Crystal  Symmetry  Case  Method  Result
(001) Sn₄Ge₃ surface  C2/m, No. 12  18.4 Å film  PBEsol  density of states within about 0.2 eV of the Fermi energy 0.473 states/eV per atom
Zr₄Co₄BiSb₃  P4̄3m, No. 215  -  PET-OMat-S (machine-learned potential)  polycrystalline shear wave velocity 3.030 km s⁻¹; elastic-constant Debye temperature TD 373.1 K